First-principles data

We ran AM05 on a neutral Li interstitial in InGa2AlO6 (R3) (40-atom cell, from the pure elements) (remark: doubtful: it includes the strain energy of another functional's geometry) and found that its ΔEf is 0.38 eV.